DFT results

r2SCAN + Boltzmann transport predicts that Al-terminated θ-CuAl2(110) with 4.3 Cl atoms per nm², deposited at random and annealed (mean of 2 samples, cut with its top layer 1.35 Å above the next (Al) layer, termination variant 1, 163 Å² surface cell) (remark: this method missed its lab check on pure metals) has a drift-momentum loss fraction 1 − p on electron scattering (specular = 0) of 0.702, a dρ/d(1/t) per surface in the thick-film limit, averaged over transport directions of 9.19 μΩ cm nm, a (ρ_film − ρ_0)·t/2 for a thick film with two identical surfaces, j ∥ [001] of 8.77 μΩ cm nm and a (ρ_film − ρ_0)·t/2 for a thick film with two identical surfaces, j ∥ [1-10] of 9.59 μΩ cm nm.
LAK + Boltzmann transport gives ideal flat Si-terminated MoSi2(101) surface of the C11b phase, free of adsorbates (slab cut with (Mo) as the second layer, 0.99 Å beneath the top one, primitive surface mesh) (remark: the same calculation in r2SCAN missed its lab check on pure metals) a drift-momentum loss fraction 1 − p on electron scattering (specular = 0) of 0.561, a dρ/d(1/t) per surface in the thick-film limit, averaged over transport directions of 71.35 μΩ cm nm, a (ρ_film − ρ_0)·t/2 for a thick film with two identical surfaces, j ∥ [010] of 3.49 μΩ cm nm, a (ρ_film − ρ_0)·t/2 for a thick film with two identical surfaces, j ∥ [10-1] of 136.28 μΩ cm nm, a fraction of drift momentum lost in electron scattering, 1 - p, before relaxation (0 if specular) of 0.562 and a fully diffuse value of one surface's contribution to (ρ − ρ_0)d in a thick film of 127.16 μΩ cm nm.
LAK + Boltzmann transport gives fcc Ir(111) with one adsorbed Ir atom per cell (102 Å² surface cell) (remark: the same calculation in r2SCAN missed its lab check) a drift-momentum loss fraction 1 − p on electron scattering (specular = 0) of 0.726, a resistivity increase due to surface scattering times film thickness, per surface, for thick films of 4.29 μΩ cm nm, a diffuse electron scattering cross section per defect of 25.4 Å² and an increase in ρt over the clean surface, normalized to 1 defect per nm² of 1.50 μΩ cm nm.
PBEsol + Boltzmann transport gives B32 LiAl(110) with a flat, clean surface (primitive surface cell) (remark: the same calculation in r2SCAN missed its lab check on pure metals) a drift-momentum loss fraction 1 − p on electron scattering (specular = 0) of 0.652, a dρ/d(1/t) per surface in the thick-film limit, averaged over transport directions of 37.79 μΩ cm nm, a (ρ_film − ρ_0)·t/2 for a thick film with two identical surfaces, j ∥ [1-10] of 23.70 μΩ cm nm, a (ρ_film − ρ_0)·t/2 for a thick film with two identical surfaces, j ∥ [001] of 51.14 μΩ cm nm, a fraction of drift momentum lost in electron scattering, 1 - p, before relaxation (0 if specular) of 0.649 and a fully diffuse value of one surface's contribution to (ρ − ρ_0)d in a thick film of 57.97 μΩ cm nm.
PBEsol + Boltzmann transport predicts that fcc Rh(100) roughened by a two-layer-high mound of about one monolayer of its own atoms (lateral cell area of 116 Å²) (remark: the same calculation in r2SCAN missed its lab check) has a drift-momentum loss fraction 1 − p on electron scattering (specular = 0) of 0.942 and a resistivity increase due to surface scattering times film thickness, per surface, for thick films of 6.31 μΩ cm nm.
PBEsol + Boltzmann transport gives fcc Ir(110) surface covered by a thin IrO2 layer quenched from the melt (43×10¹⁸ atoms/m² layer, arithmetic mean of 2 samples, lateral supercell area 125 Å²) (remark: the same calculation in r2SCAN missed its lab check; a learned potential made the layer) a drift-momentum loss fraction 1 − p on electron scattering (specular = 0) of 0.849, a dρ/d(1/t) per surface in the thick-film limit, averaged over transport directions of 5.89 μΩ cm nm, a (ρ_film − ρ_0)·t/2 for a thick film with two identical surfaces, j ∥ [1-10] of 4.82 μΩ cm nm and a (ρ_film − ρ_0)·t/2 for a thick film with two identical surfaces, j ∥ [001] of 6.97 μΩ cm nm.
LAK + Boltzmann transport predicts that silicon-terminated CoSi2(111) (C1, CaF2 prototype) carrying one chemisorbed or physisorbed H atom per cell (as-cut d_12 = 0.77 Å, second layer (Co), 147 Å² surface cell) (remark: the same calculation in r2SCAN missed its lab check on pure metals) has a drift-momentum loss fraction 1 − p on electron scattering (specular = 0) of 0.350, a resistivity increase due to surface scattering times film thickness, per surface, for thick films of 6.66 μΩ cm nm, a diffuse electron scattering cross section per defect of 7.6 Å² and an increase in ρt over the clean surface, normalized to 1 defect per nm² of 1.45 μΩ cm nm.
r2SCAN + Boltzmann transport predicts that hcp-Ru(11-20) with post-deposition-annealed Cl, 3.8 atoms/nm² placed at random (configurational average (2 samples), supercell area A = 80 Å²) (remark: this method missed its lab check; the samples are probably one ordered structure) has a drift-momentum loss fraction 1 − p on electron scattering (specular = 0) of 0.778, a dρ/d(1/t) per surface in the thick-film limit, averaged over transport directions of 5.99 μΩ cm nm, a (ρ_film − ρ_0)·t/2 for a thick film with two identical surfaces, j ∥ [0001] of 3.13 μΩ cm nm and a (ρ_film − ρ_0)·t/2 for a thick film with two identical surfaces, j ∥ [1-100] of 8.86 μΩ cm nm.
r2SCAN + Boltzmann transport predicts that rough Cu(111) (fcc, 0.5 ML self-adatoms, random lattice sites) (configurational average (2 samples), supercell area A = 89 Å²) (remark: this method missed its lab check) has a drift-momentum loss fraction 1 − p on electron scattering (specular = 0) of 0.564 and a resistivity increase due to surface scattering times film thickness, per surface, for thick films of 6.57 μΩ cm nm.
PBEsol + Boltzmann transport gives thin SiOCH layer, melted and quenched, on top of an hcp-Ru(10-10) surface (layer areal density 63 atoms nm⁻², mean over 2 realizations, cleaved with the outermost plane 0.78 Å above the second, in-plane cell area 92 Å²) (remark: the same calculation in r2SCAN missed its lab check; a learned potential made the layer) a drift-momentum loss fraction 1 − p on electron scattering (specular = 0) of 0.811, a dρ/d(1/t) per surface in the thick-film limit, averaged over transport directions of 5.50 μΩ cm nm, a (ρ_film − ρ_0)·t/2 for a thick film with two identical surfaces, j ∥ [1-210] of 7.50 μΩ cm nm and a (ρ_film − ρ_0)·t/2 for a thick film with two identical surfaces, j ∥ [0001] of 3.51 μΩ cm nm.
PBEsol + Boltzmann transport predicts that atomic nickel on the aluminum-terminated (100) facet of NiAl in the CsCl structure (one adatom per cell) (lateral cell area of 131 Å²) (remark: the same calculation in r2SCAN missed its lab check on pure metals) has a drift-momentum loss fraction 1 − p on electron scattering (specular = 0) of 0.229, a resistivity increase due to surface scattering times film thickness, per surface, for thick films of 2.62 μΩ cm nm, a diffuse electron scattering cross section per defect of 27.0 Å² and an increase in ρt over the clean surface, normalized to 1 defect per nm² of 3.10 μΩ cm nm.
PBEsol + Boltzmann transport gives Al/Mo(100) (bcc) with one Al adatom per cell (lateral cell area of 159 Å²) (remark: the same calculation in r2SCAN missed its lab check; the bare face reconstructs in this cell) a drift-momentum loss fraction 1 − p on electron scattering (specular = 0) of 0.723, a resistivity increase due to surface scattering times film thickness, per surface, for thick films of 8.86 μΩ cm nm, a diffuse electron scattering cross section per defect of 16.1 Å² and an increase in ρt over the clean surface, normalized to 1 defect per nm² of 1.98 μΩ cm nm.
PBEsol + spin-orbit coupling + Boltzmann transport gives N/W(100) (bcc) with one N adatom per cell (lateral cell area of 161 Å²) (remark: the same calculation in r2SCAN missed its lab check; the bare face reconstructs in this cell) a drift-momentum loss fraction 1 − p on electron scattering (specular = 0) of 0.624, a resistivity increase due to surface scattering times film thickness, per surface, for thick films of 12.61 μΩ cm nm, a diffuse electron scattering cross section per defect of 32.2 Å² and an increase in ρt over the clean surface, normalized to 1 defect per nm² of 6.50 μΩ cm nm.
LAK + Boltzmann transport gives L10 TiAl(111) with a flat, clean surface (lateral cell area of 111 Å²) (remark: the same calculation in r2SCAN missed its lab check on pure metals) a drift-momentum loss fraction 1 − p on electron scattering (specular = 0) of 0.808, a dρ/d(1/t) per surface in the thick-film limit, averaged over transport directions of 14.72 μΩ cm nm, a (ρ_film − ρ_0)·t/2 for a thick film with two identical surfaces, j ∥ [1-10] of 12.17 μΩ cm nm, a (ρ_film − ρ_0)·t/2 for a thick film with two identical surfaces, j ∥ [11-2] of 17.26 μΩ cm nm, a fraction of drift momentum lost in electron scattering, 1 - p, before relaxation (0 if specular) of 0.780 and a fully diffuse value of one surface's contribution to (ρ − ρ_0)d in a thick film of 18.22 μΩ cm nm.
LAK + Boltzmann transport gives fcc Rh(100) surface covered by a thin SiC layer quenched from the melt (43×10¹⁸ atoms/m² layer, arithmetic mean of 2 samples, lateral supercell area 116 Å²) (remark: the same calculation in r2SCAN missed its lab check; a learned potential made the layer) a drift-momentum loss fraction 1 − p on electron scattering (specular = 0) of 0.627 and a resistivity increase due to surface scattering times film thickness, per surface, for thick films of 4.14 μΩ cm nm.
PBEsol + Boltzmann transport gives Al-terminated C2/m CuAl(001) with one adsorbed C atom per cell (cut with its top layer 0.22 Å above the next (Al) layer, termination variant 1, 146 Å² surface cell, cell with β = 125°) (remark: the same calculation in r2SCAN missed its lab check on pure metals; the bare face reconstructs in this cell) a drift-momentum loss fraction 1 − p on electron scattering (specular = 0) of 0.713, a dρ/d(1/t) per surface in the thick-film limit, averaged over transport directions of 16.55 μΩ cm nm, a (ρ_film − ρ_0)·t/2 for a thick film with two identical surfaces, j ∥ [010] of 12.52 μΩ cm nm, a (ρ_film − ρ_0)·t/2 for a thick film with two identical surfaces, j ∥ [100] of 20.55 μΩ cm nm, a diffuse electron scattering cross section per defect of 22.7 Å² and an increase in ρt over the clean surface, normalized to 1 defect per nm² of 5.26 μΩ cm nm.
PBEsol + Boltzmann transport predicts that P21/m AuAl(010) with one adsorbed O atom per cell (160 Å² surface cell, cell with β = 92°) (remark: the same calculation in r2SCAN missed its lab check on pure metals; includes a change of the whole surface's reconstruction; a wider cell would probably scatter more) has a drift-momentum loss fraction 1 − p on electron scattering (specular = 0) of 0.419, a dρ/d(1/t) per surface in the thick-film limit, averaged over transport directions of 8.41 μΩ cm nm, a (ρ_film − ρ_0)·t/2 for a thick film with two identical surfaces, j ∥ [100] of 10.61 μΩ cm nm, an added resistivity times thickness per surface of a thick film (current perpendicular to [100]) of 6.20 μΩ cm nm, a diffuse electron scattering cross section per defect of 31.5 Å² and an increase in ρt over the clean surface, normalized to 1 defect per nm² of 6.32 μΩ cm nm.
PBEsol + Boltzmann transport predicts that hcp Ru(10-10) under a thin melt-quenched Al2O3 layer (layer of 49 atoms per nm², mean of 2 samples, cut with its top layer 0.78 Å above the next, 92 Å² surface cell) (remark: the same calculation in r2SCAN missed its lab check; a learned potential made the layer) has a drift-momentum loss fraction 1 − p on electron scattering (specular = 0) of 0.802, a dρ/d(1/t) per surface in the thick-film limit, averaged over transport directions of 5.44 μΩ cm nm, a (ρ_film − ρ_0)·t/2 for a thick film with two identical surfaces, j ∥ [1-210] of 7.10 μΩ cm nm and a (ρ_film − ρ_0)·t/2 for a thick film with two identical surfaces, j ∥ [0001] of 3.79 μΩ cm nm.
PBEsol + Boltzmann transport gives fcc Al(111) under a thin melt-quenched SiO2 layer (layer of 38 atoms per nm², mean of 2 samples, 111 Å² surface cell) (remark: the same calculation in r2SCAN missed its lab check; a learned potential made the layer) a drift-momentum loss fraction 1 − p on electron scattering (specular = 0) of 0.896 and a resistivity increase due to surface scattering times film thickness, per surface, for thick films of 8.00 μΩ cm nm.
LAK + Boltzmann transport gives bare, step-free Fe2P-type Pd2Si(11-20) surface with Pd as the terminating layer (slab cut with (Pd) as the second layer, 0.44 Å beneath the top one, primitive surface mesh) (remark: the same calculation in r2SCAN missed its lab check on pure metals) a drift-momentum loss fraction 1 − p on electron scattering (specular = 0) of 0.198, a dρ/d(1/t) per surface in the thick-film limit, averaged over transport directions of 6.40 μΩ cm nm, a (ρ_film − ρ_0)·t/2 for a thick film with two identical surfaces, j ∥ [0001] of 4.37 μΩ cm nm, a (ρ_film − ρ_0)·t/2 for a thick film with two identical surfaces, j ∥ [1-100] of 8.41 μΩ cm nm, a fraction of drift momentum lost in electron scattering, 1 - p, before relaxation (0 if specular) of 0.232 and a fully diffuse value of one surface's contribution to (ρ − ρ_0)d in a thick film of 32.34 μΩ cm nm.
r2SCAN + Boltzmann transport gives Pnma Rh2Si(010) with a flat, clean surface ((1×1) surface cell) (remark: this method missed its lab check on pure metals) a drift-momentum loss fraction 1 − p on electron scattering (specular = 0) of 0.458, a dρ/d(1/t) per surface in the thick-film limit, averaged over transport directions of 10.76 μΩ cm nm, a (ρ_film − ρ_0)·t/2 for a thick film with two identical surfaces, j ∥ [100] of 15.42 μΩ cm nm, a (ρ_film − ρ_0)·t/2 for a thick film with two identical surfaces, j ∥ [001] of 6.26 μΩ cm nm, a fraction of drift momentum lost in electron scattering, 1 - p, before relaxation (0 if specular) of 0.480 and a fully diffuse value of one surface's contribution to (ρ − ρ_0)d in a thick film of 23.51 μΩ cm nm.
LAK + Boltzmann transport predicts that D513 Ni2Al3(11-20) under a thin melt-quenched Al2O3 layer (52×10¹⁸ atoms/m² layer, arithmetic mean of 2 samples, lateral supercell area 135 Å²) (remark: the same calculation in r2SCAN missed its lab check on pure metals; a learned potential made the layer) has a drift-momentum loss fraction 1 − p on electron scattering (specular = 0) of 0.728, a dρ/d(1/t) per surface in the thick-film limit, averaged over transport directions of 23.01 μΩ cm nm, a (ρ_film − ρ_0)·t/2 for a thick film with two identical surfaces, j ∥ [0001] of 26.86 μΩ cm nm and a (ρ_film − ρ_0)·t/2 for a thick film with two identical surfaces, j ∥ [1-100] of 19.17 μΩ cm nm.
PBEsol + Boltzmann transport predicts that Al-terminated Cmmm Al2Ti(010) with a flat, clean surface (cut with its top layer 1.89 Å above the next (Ti) layer, primitive surface cell, with the a axis shorter than b) (remark: the same calculation in r2SCAN missed its lab check on pure metals) has a drift-momentum loss fraction 1 − p on electron scattering (specular = 0) of 0.076, a dρ/d(1/t) per surface in the thick-film limit, averaged over transport directions of 2.89 μΩ cm nm, a (ρ_film − ρ_0)·t/2 for a thick film with two identical surfaces, j ∥ [100] of 2.89 μΩ cm nm, a (ρ_film − ρ_0)·t/2 for a thick film with two identical surfaces, j ∥ [001] of 2.87 μΩ cm nm, a fraction of drift momentum lost in electron scattering, 1 - p, before relaxation (0 if specular) of 0.081 and a fully diffuse value of one surface's contribution to (ρ − ρ_0)d in a thick film of 38.00 μΩ cm nm.
r2SCAN + Boltzmann transport predicts that Ru2Al3(110) (Os2Al3 type) + 0.5 ML self-adatoms (random lattice sites) (configurational average (2 samples), supercell area A = 155 Å²) (remark: this method missed its lab check on pure metals) has a drift-momentum loss fraction 1 − p on electron scattering (specular = 0) of 0.811, a dρ/d(1/t) per surface in the thick-film limit, averaged over transport directions of 41.32 μΩ cm nm, a (ρ_film − ρ_0)·t/2 for a thick film with two identical surfaces, j ∥ [1-10] of 26.22 μΩ cm nm and a (ρ_film − ρ_0)·t/2 for a thick film with two identical surfaces, j ∥ [001] of 56.42 μΩ cm nm.
r2SCAN + Boltzmann transport predicts that (110) face of CsCl-type RuAl with an isolated O adatom in each surface cell (lateral cell area of 101 Å²) (remark: this method missed its lab check on pure metals) has a drift-momentum loss fraction 1 − p on electron scattering (specular = 0) of 0.590, a dρ/d(1/t) per surface in the thick-film limit, averaged over transport directions of 6.43 μΩ cm nm, a (ρ_film − ρ_0)·t/2 for a thick film with two identical surfaces, j ∥ [001] of 2.19 μΩ cm nm, a (ρ_film − ρ_0)·t/2 for a thick film with two identical surfaces, j ∥ [1-10] of 10.67 μΩ cm nm, a diffuse electron scattering cross section per defect of 18.0 Å² and an increase in ρt over the clean surface, normalized to 1 defect per nm² of 1.96 μΩ cm nm.
LAK + Boltzmann transport gives (110)-oriented AuAl2 (calcium fluoride structure) with adsorbed oxygen at one atom per surface cell (lateral cell area of 153 Å²) (remark: the same calculation in r2SCAN missed its lab check on pure metals; the bare face reconstructs in this cell) a drift-momentum loss fraction 1 − p on electron scattering (specular = 0) of 0.456, a dρ/d(1/t) per surface in the thick-film limit, averaged over transport directions of 8.11 μΩ cm nm, a (ρ_film − ρ_0)·t/2 for a thick film with two identical surfaces, j ∥ [1-10] of 7.29 μΩ cm nm, a (ρ_film − ρ_0)·t/2 for a thick film with two identical surfaces, j ∥ [001] of 8.92 μΩ cm nm, a diffuse electron scattering cross section per defect of 26.9 Å² and an increase in ρt over the clean surface, normalized to 1 defect per nm² of 4.78 μΩ cm nm.
LAK + Boltzmann transport predicts that Al/Sc-terminated L12 Al3Sc(210) with a flat, clean surface (primitive surface cell) (remark: the same calculation in r2SCAN missed its lab check on pure metals) has a drift-momentum loss fraction 1 − p on electron scattering (specular = 0) of 0.633, a dρ/d(1/t) per surface in the thick-film limit, averaged over transport directions of 16.17 μΩ cm nm, a (ρ_film − ρ_0)·t/2 for a thick film with two identical surfaces, j ∥ [001] of 13.34 μΩ cm nm, a (ρ_film − ρ_0)·t/2 for a thick film with two identical surfaces, j ∥ [1-20] of 19.00 μΩ cm nm, a fraction of drift momentum lost in electron scattering, 1 - p, before relaxation (0 if specular) of 0.632 and a fully diffuse value of one surface's contribution to (ρ − ρ_0)d in a thick film of 25.57 μΩ cm nm.
r2SCAN + Boltzmann transport predicts that (010) face of MnP-type NiSi with an isolated Ru adatom in each surface cell (lateral cell area of 114 Å²) (remark: this method missed its lab check on pure metals) has a drift-momentum loss fraction 1 − p on electron scattering (specular = 0) of 0.730, a dρ/d(1/t) per surface in the thick-film limit, averaged over transport directions of 15.84 μΩ cm nm, a (ρ_film − ρ_0)·t/2 for a thick film with two identical surfaces, j ∥ [100] of 11.71 μΩ cm nm, a (ρ_film − ρ_0)·t/2 for a thick film with two identical surfaces, j ∥ [001] of 19.96 μΩ cm nm, a diffuse electron scattering cross section per defect of 38.4 Å² and an increase in ρt over the clean surface, normalized to 1 defect per nm² of 8.33 μΩ cm nm.
LAK + Boltzmann transport predicts that P-3m1 Pt2Al3(01-12) roughened by a half-monolayer strip of its own atoms between two straight steps (step edges separated by terraces of approximately 17.9 Å, cell area in the surface plane 151 Å²) (remark: the same calculation in r2SCAN missed its lab check on pure metals) has a drift-momentum loss fraction 1 − p on electron scattering (specular = 0) of 0.573, a dρ/d(1/t) per surface in the thick-film limit, averaged over transport directions of 16.69 μΩ cm nm, a thick-film resistivity increase times thickness per surface for current along [2-1-10], parallel to the steps of 2.86 μΩ cm nm and a thickness times the resistivity added by one surface of a thick film, for current crossing the steps along [01-1-1] of 30.57 μΩ cm nm.
LAK + Boltzmann transport gives ideal flat Al-terminated Zr4Al3(0001) surface of the P6/mmm phase, free of adsorbates ((1×1) surface cell) (remark: the same calculation in r2SCAN missed its lab check on pure metals) a drift-momentum loss fraction 1 − p on electron scattering (specular = 0) of 0.165, a resistivity increase due to surface scattering times film thickness, per surface, for thick films of 5.00 μΩ cm nm, a fraction of drift momentum lost in electron scattering, 1 - p, before relaxation (0 if specular) of 0.065 and a fully diffuse value of one surface's contribution to (ρ − ρ_0)d in a thick film of 30.29 μΩ cm nm.
r2SCAN + Boltzmann transport gives CsCl-type IrAl(110) roughened by a compact island of about half a monolayer of its own atoms (lateral cell area of 101 Å²) (remark: this method missed its lab check on pure metals; a wider cell would probably scatter more) a drift-momentum loss fraction 1 − p on electron scattering (specular = 0) of 0.450, a dρ/d(1/t) per surface in the thick-film limit, averaged over transport directions of 19.54 μΩ cm nm, a (ρ_film − ρ_0)·t/2 for a thick film with two identical surfaces, j ∥ [001] of 17.45 μΩ cm nm and a (ρ_film − ρ_0)·t/2 for a thick film with two identical surfaces, j ∥ [1-10] of 21.53 μΩ cm nm.
LAK + Boltzmann transport predicts that fcc Al(111) under a thin melt-quenched Al2O3 layer (layer of 50 atoms per nm², mean of 2 samples, 111 Å² surface cell) (remark: the same calculation in r2SCAN missed its lab check; a learned potential made the layer) has a drift-momentum loss fraction 1 − p on electron scattering (specular = 0) of 0.831 and a resistivity increase due to surface scattering times film thickness, per surface, for thick films of 8.03 μΩ cm nm.